{"formula": "beta-Ga2O3", "sg": "C2/m", "case": "Li on Ga's site next to S on O's site, charge +1, spin 1/2, on the Ga site with 4 O at a mean 1.84 Å and the O site with 3 Ga at a mean 1.91 Å, about C1 symmetry, nucleus: Ga with 4 O at 1.81 to 1.94 Å, 2.94 Å from the atom with the most spin", "xc": "r²SCAN on HSE06 geometries", "remark": "this charge is never the stable one; the isotropic part lacks core polarization; in a test radical the isotropic part was over 25% off the all-electron value", "A_iso(⁶⁹Ga) [MHz]": 22.1, "⁶⁹Ga anisotropic hyperfine parameter b (A∥ = a + 2b) [MHz]": 2.88}
{"formula": "hydroxylated α-cristobalite SiO2(101) (single silanols, 4.9 OH/nm²)", "case": "band of the O-H stretch of weakly hydrogen-bonded OH bonded to Si (the higher in wavenumber of 2 such; 2 modes per cell) at the reacting site before the step O-H* + Hf(NEtMe)4 → O-Hf(NEtMe)3* + HNEtMe, computational cell 1.6 nm² in area", "xc": "rev-vdW-DF2", "remark": "such values missed their lab check in r2SCAN+rVV10", "intensity-weighted harmonic frequency ΣI_iω_i/ΣI_i [cm^-1]": 3622}
{"formula": "In substituting for Hf near the a-HfO2/a-InGa3Zn2O8 interface", "case": "5.7 Å deep in the a-HfO2 layer measured from interface 1, bonded to 7 O", "xc": "r2SCAN meta-GGA", "remark": "one site in one model; shallow levels aren't counted", "energetically favored charge state with the Fermi level at the top of the valence band of amorphous InGa3Zn2O8 [e]": 1, "most stable charge state when EF lies at the CBM of a-InGa3Zn2O8 [e]": -1}
{"formula": "bare bixbyite In2O3(111)", "case": "recoil ejection of O from the surface, kick along the outward normal to the O atom, which has 4 O-In bonds to the surface and lies 1.36 Å below the highest atom, 1.78 nm² cell at 0 K", "xc": "r2SCAN meta-GGA", "remark": "not checked against measurements", "energy cost of removing a neutral oxygen atom with all atomic positions fixed [eV]": 6.46}
{"formula": "amorphous In-Zn-O with In:Zn = 2:1", "case": "O atom (of a hydroxyl; neighbours Zn at 2.06 Å (which has 4 O), In at 2.19 Å (6 O); H at 0.995 Å; 1.0 Å from the defect) at interstitial H (charge -1; as a hydroxyl; nearest metals Zn at 2.4 Å, In at 2.8 Å, In at 2.9 Å, In at 3.0 Å and In at 3.1 Å)", "xc": "LAK on r²SCAN geometries", "remark": "such values missed their lab check; a learned potential made the glass; metals trap two of the electrons, and in HSE06 such forms are almost never as stable as charge +1", "C_Q(¹⁷O) [MHz]": -4.80, "EFG asymmetry parameter η": 0.36}
{"formula": "aqueous germanium–germanium bond oxidation in the Ge(GeH3)(OH)F–GeH3 cluster model of Ge with HO2⁻ as the oxidant", "case": "stepwise oxidative pathway, 1 M etchant, 3 added explicit waters", "xc": "ωB97M-V/SMD//B3LYP-D4", "remark": "this method missed its lab check", "ΔGRC relative to isolated reactants (T = 25 °C) [kJ/mol]": 1.2, "Gibbs free energy change at 25 °C from the separated reactants to transition state 1 (Ge-O bond-forming step) [kJ/mol]": 20.3, "Gibbs free energy of the intermediate (adduct) relative to the separated reactants at 25 °C [kJ/mol]": -14.5, "Gibbs energy ΔG of the post-reactive complex relative to the reactants at infinite separation (25 °C) [kJ/mol]": -393.4}
{"formula": "oxidation of the Ge-H bond of Ge(SiH3)3-H (SiGe cluster model) by peracetic acid(aq) with HF(aq)", "case": "1 mol dm⁻³ preassociated etchant, 3 further water molecules treated explicitly, oxidation in one elementary step", "xc": "LC-ωPBE-D3(BJ)/SMD//B3LYP-D4", "remark": "this method missed its lab check; the change with temperature is unreliable; B3LYP-D4 and ωB97M-V disagree, so the saddle may be misplaced; ωB97M-V's barriers for Ge and SiGe are far above those from measured etch rates", "log10 of the per-bond transition state theory rate in s⁻¹ at 80 °C with 1 M preformed etchant complex": -10.0}
{"formula": "single interstitial Ni atom in a-Al3O3N", "case": "total cell charge 0, mean over cells of the lowest-energy site", "xc": "HSE06 on r²SCAN geometries", "remark": "not checked against measurements; a learned potential made the glass", "incorporation energy relative to an isolated Ni atom [eV]": -1.60}
{"formula": "α-Al2O3", "sg": "R-3c", "case": "Ge on Al's site next to N on O's site, charge +1, spin 1/2, about C1 symmetry, nucleus: O with 3 Al at 1.89 to 2.01 Å and 1 Ge at 1.96 Å, 2.69 Å from the atom with the most spin", "xc": "r²SCAN on HSE06 geometries", "remark": "in a test radical the isotropic part was over 25% off the all-electron value", "isotropic part of the ¹⁷O hyperfine tensor [MHz]": -3.31, "¹⁷O anisotropic HFCC A_aniso (A∥ = A_iso + 2A_aniso) [MHz]": -4.13}
{"formula": "monoclinic ZrO2", "sg": "P21/c", "case": "Ag(Zr) center, charge -2, spin 1/2, about C1 symmetry, nucleus: O with 3 Zr at 2.15 to 2.23 Å and 1 Ag at 2.21 Å, 2.21 Å from the atom with the most spin", "xc": "HSE06 hybrid DFT", "p contribution to the site's PAW-sphere spin magnetisation [electrons]": 0.104}
{"formula": "Ta(CH3O)4(HCHO) + HCl abstraction channel of the gas-phase Cl + Ta(CH3O)5 reaction", "xc": "PBE0-D3(BJ)//ωB97X-D3(BJ)", "remark": "the same calculation in ωB97M-V missed its lab check on transition metals' reaction enthalpies", "reaction enthalpy ΔHr (298 K) [kJ/mol]": -47.5}
{"formula": "splitting of chemisorbed AlHF2 into adsorbed AlHF and a fluorine adatom on Al-terminated NiAl(100)", "xc": "harmonic transition-state theory on rev-vdW-DF2", "remark": "this method missed its lab check on barriers", "log10 kf(200 °C) in s⁻¹": 8.2, "log10 kf(300 °C) in s⁻¹": 9.1, "log10 kf(400 °C) in s⁻¹": 9.7, "base-10 logarithm of the per-site reverse rate constant in s⁻¹ at 300 °C and unit coverages": 7.5, "reactive sticking coefficient at 300 °C (log10)": 0.0}
{"formula": "amorphous In-Ga-O with In:Ga = 1:2", "case": "O atom (bonded to 2 In and 1 Ga; 2.77 Å from the defect) at an O vacancy holding one H (charge -1; as H on metal; the missing O was bonded to 2 Ga; nearest metals Ga at 1.4 Å, Ga at 1.7 Å, Ga at 2.6 Å, In at 2.9 Å and In at 3.5 Å)", "xc": "LAK on r²SCAN geometries", "remark": "such values missed their lab check; a learned potential made the glass; metals trap two of the electrons, and in HSE06 such forms are almost never as stable as charge +1", "C_Q(¹⁷O) [MHz]": 4.76}
{"formula": "amorphous In-Ga-O with In:Ga = 3:1", "case": "13 non-hydroxyl O atoms (those within 4 Å of the defect) at interstitial H (charge +1; as a hydroxyl; nearest metals Ga at 2.4 Å, In at 2.6 Å, In at 2.7 Å, In at 2.9 Å and In at 3.1 Å)", "xc": "r2SCAN meta-GGA", "remark": "not checked against measurements; a learned potential made the glass; without the cell's charged background, about 0.2 eV higher per unit of positive charge", "average initial-state O 1s BE shift vs. the same atoms in the defect-free cell [eV]": 0.09}
{"formula": "amorphous oxide with a metal composition of In:Ga:Zn = 5:1:3", "case": "In atom (bonded to 6 O at 2.04 to 2.41 Å), quenched sample no. 5, free of defects", "xc": "HSE06 on r²SCAN geometries", "remark": "such values missed their lab check, which had only other elements; a learned potential made the glass", "¹¹⁵In quadrupolar coupling constant C_Q [MHz]": 306}
{"formula": "PtSi", "sg": "Pnma", "case": "freestanding 1.45-nm-thick (010)-oriented thin film, 8-atomic-layer film with current flowing along [100] at 300 K", "xc": "RPBE on rescaled r²SCAN geometries", "remark": "not checked against measurements", "Sharvin conductance per unit width with EF shifted by -0.2 eV [G₀/nm]": 7.59, "Sharvin conductance per unit width with EF shifted by -0.1 eV [G₀/nm]": 7.49, "Sharvin conductance per unit width with EF shifted by +0.1 eV [G₀/nm]": 8.10, "Sharvin conductance per unit width with EF shifted by +0.2 eV [G₀/nm]": 6.60}
{"formula": "amorphous oxide with a metal composition of In:Ga:Zn = 1:2:1", "case": "O atom (bonded to 1 In and 2 Ga; 3.16 Å from the defect) at interstitial H (charge +1; as a hydroxyl; nearest metals Ga at 2.4 Å, Ga at 2.8 Å, Ga at 2.8 Å, Zn at 2.8 Å and Ga at 2.9 Å)", "xc": "r2SCAN meta-GGA", "remark": "not checked against measurements; a learned potential made the glass; includes a lasting rearrangement of the glass; without the cell's charged background, about 0.2 eV higher per unit of positive charge; with the core hole its sign may differ", "initial-state oxygen 1s core-electron binding energy minus its mean value in the film without defects [eV]": 0.49, "initial-state ΔBE(O 1s) vs. the same atom without the defect [eV]": 0.33}
{"formula": "an extra In atom in amorphous La2Si2O7", "case": "charge 0, mean over cells' lowest sites", "xc": "r²SCAN+rVV10 on r²SCAN geometries", "remark": "not checked against measurements; a learned potential made the glass", "E_sol vs. bulk In [eV]": 1.84, "incorporation energy relative to an isolated In atom [eV]": -0.80}
{"formula": "gaseous PCl2(NiPr2)", "case": "name: dichloro(diisopropylamino)phosphine", "xc": "ωB97M-V without VV10//ωB97X-D3(BJ)", "remark": "not checked against measurements", "rotationally averaged electronic polarisability in the static limit [Å3]": 20.2}
{"formula": "(0001)-oriented β-Si3N4 with 6.0 NH2 and 6.0 NH surface species per nm²", "case": "band of the bend of CH bonded to two C and Ru (mixed with the C-C stretch of CH bonded to two C and Ru; the 2nd highest in wavenumber of 4 such; 2 modes per cell) at the reacting site after the step N-H* + RuCp2 → N-Ru(C5H5)* + CpH, computational cell 1.5 nm² in area", "xc": "r²SCAN+rVV10", "remark": "such values missed their lab check in r2SCAN+rVV10; the product may have lower forms", "harmonic wave number of the lowest-energy mode in the band [cm^-1]": 1055, "highest harmonic frequency in the band [cm^-1]": 1066}
{"formula": "fluorine substituting for oxygen in amorphous indium gallium zinc oxide (In:Ga:Zn = 1:4:1)", "case": "substitution at O sites coordinated to 1 In and 2 Ga, mean of 3 sites", "xc": "HSE06 hybrid DFT", "remark": "a learned potential made the glass; not checked against measurements; some of the neutral vacancies are shallow in r2SCAN, and may ionise in a larger cell", "Fermi level, counted upwards from the conduction band minimum, at which the ion takes two electrons and parts into a neutral O vacancy and a distant ion (charge +1) [eV]": 0.57}
{"formula": "Si(100)-(2×1), with one Br on each dimer atom, after replacing 1.7 Br per nm² by F", "case": "1.18 nm² cell", "xc": "r²SCAN+rVV10", "⟨q_Bader⟩, added F, CN_Si = 1 [e]": -0.88, "mean F-Si bond distance for added F coordinated to 1 Si [Å]": 1.601}
{"formula": "RuAl", "sg": "Pm-3m", "case": "V migration by the vacancy mechanism, starting from V on Ru's site and a vacancy of Ru, whose lowest pair has V moved to Al's site", "xc": "optB86b-vdW on r²SCAN geometries", "remark": "not checked against measurements; the host rearranges differently round the pair and the lone vacancy", "vacancy–solute binding energy, positive for attraction [eV]": 0.52}
{"formula": "Mo(110)/m-HfO2(010)/Mo(110) MIM structure with 5.6 added oxygen atoms per nm²", "case": "Hf atom (bonded to 6 O at 2.02 to 2.21 Å and 1 H at 2.15 Å; bonded to the added H; 3.2 Å into the monoclinic HfO2(010) from the electrode's outer plane) at H on O's site (1.8 Å into the monoclinic HfO2(010) from the electrode's outer plane) in a stack", "xc": "PBEsol ΔSCF on r²SCAN geometries", "remark": "atoms' shifts narrowly missed their lab check; one small model of the interface; a final state screened by an electron from the metal, up to 1 eV under the poorly screened one; the frozen core made Hf's shifts 21% too large in test molecules", "Hf 4f core-level shift (CLS) referenced to the same atom in the defect-free cell [eV]": 0.09, "ΔEB^initial(Hf 4f) vs. the same atom without the defect [eV]": 0.34, "final-state relaxation contribution to the Hf 4f BE shift vs. the same atom with no defect [eV]": -0.25}
{"formula": "reaction Ti(N(CH3)2)Cl* → Ti(N(CH3)2)* + Cl* on Si/Ti-terminated Ti5Si3(0001)", "xc": "harmonic transition-state theory on r²SCAN+rVV10//rev-vdW-DF2", "remark": "the same calculation in rev-vdW-DF2 missed its lab check on barriers; run without spin, with rev-vdW-DF2's change with spin added; the program warned about an electronic state", "log10 kf(200 °C) in s⁻¹": 7.8, "log10 kf(300 °C) in s⁻¹": 8.7, "log10 kf(400 °C) in s⁻¹": 9.2, "base-10 logarithm of the per-site reverse rate constant in s⁻¹ at 300 °C and unit coverages": 5.9}
{"formula": "the aqueous cleavage of the Si-O bond of SiF3-OSi(CH3)3 (a cluster model of a silylated oxide or low-k film) by water", "case": "3 further explicit waters, in pure water, associative path", "xc": "ωB97M-V/SMD//B3LYP-D4", "remark": "this method missed its lab check; in ωB97M-V/SMD it lies below a neighboring minimum, so is no barrier from that side", "Gibbs free energy of the second transition state (H transfer) relative to the separated reactants at 25 °C [kJ/mol]": 23.0}
{"formula": "InGaZnO4", "sg": "P2/m", "case": "Li on Zn's site next to N on O's site, with its cations ordered, on the O site with 2 Ga + 2 Zn neighbours at a mean 2.03 Å, net spin 1 μB at charge -1 and 0 μB at charge -2", "xc": "HISS", "remark": "the pair isn't bound at some charges", "mass-weighted structural difference ΔQ = (Σ mi ΔR_i²)^½ between charge states -1 and -2 [amu^½ Å]": 6.02, "maximum atomic displacement between charge states -1 and -2 [Å]": 0.49}
{"formula": "gaseous PFBr2", "case": "name: dibromofluorophosphine", "xc": "G0W0@ωB97X-D3(BJ)//ωB97X-D3(BJ)", "EB of occupied level 7 (numbered from the HOMO, degenerate levels grouped) [eV]": 16.8, "EB of occupied level 8 (numbered from the HOMO, degenerate levels grouped) [eV]": 17.1, "EB of occupied level 9 (numbered from the HOMO, degenerate levels grouped) [eV]": 17.2}
{"formula": "Ca-substituted Ruddlesden-Popper Sr5Ti4O13 (4 Ca on Sr sites per 2 f.u.)", "case": "lowest-energy arrangement found, stress-free relaxation, SG C2221, a ≤ b per the ideal Ruddlesden-Popper cell, single domain at 0 K with strain fixed", "xc": "DFT (PBEsol)", "remark": "the same calculation in r2SCAN+rVV10 missed its lab check; a very soft mode makes the permittivity uncertain along one axis; functionals disagree over twofold along one direction", "lowest eigenvalue of ε(0)": 53.7, "second-largest eigenvalue of the total (electronic + ionic) dielectric tensor": 540, "largest eigenvalue of the static dielectric tensor": 810}
{"formula": "monoclinic HfO2", "case": "(Ta(Hf)–Sc(Hf)) defect complex, charge +1, spin 1/2, about C1 symmetry, nucleus: Sc with 7 O at 2.05 to 2.31 Å, part of the defect, 2.19 Å from the atom with the most spin", "xc": "PBEsol on HSE06 geometries", "remark": "transition-metal guests' couplings missed their lab check", "isotropic ⁴⁵Sc hyperfine coupling constant A_iso [MHz]": -8.23, "(A∥ − a_iso)/2 for the ⁴⁵Sc nucleus [MHz]": -0.25}
{"formula": "amorphous In-Ga-O with In:Ga = 2:1", "case": "In atom (with a share of the trapped electrons; neighbours O at 2.14, 2.20 and 2.38 Å; nearest metal In at 3.33 Å; 2.53 Å from the defect) at interstitial H (charge -1; as a hydroxyl; nearest metals Ga at 2.4 Å, In at 2.5 Å, In at 2.7 Å, In at 2.9 Å and In at 3.0 Å)", "xc": "HSE06 ΔSCF on r²SCAN geometries", "remark": "not checked against measurements; a learned potential made the glass; the structure isn't a minimum in HSE06; it may ionize in a larger cell; metals trap two of the electrons, and in HSE06 such forms are almost never as stable as charge +1; without the cell's charged background, about 0.2 eV higher per unit of positive charge", "XPS chemical shift ΔEb of the In 3d level relative to its mean in the defect-free film [eV]": -1.34}
{"formula": "amorphous Ga-Zn-O with Ga:Zn = 1:5", "case": "O atom (bonded to 1 Ga and 3 Zn; 3.31 Å from the defect) at an O vacancy holding one H (charge +1; as H on metal; the missing O was bonded to 1 Ga and 3 Zn; nearest metals Zn at 1.9 Å, Ga at 2.0 Å, Zn at 2.0 Å, Zn at 2.4 Å and Zn at 3.1 Å)", "xc": "LAK on r²SCAN geometries", "remark": "such values missed their lab check; a learned potential made the glass; the sign means little, as η is near 1", "C_Q(¹⁷O) [MHz]": -3.13}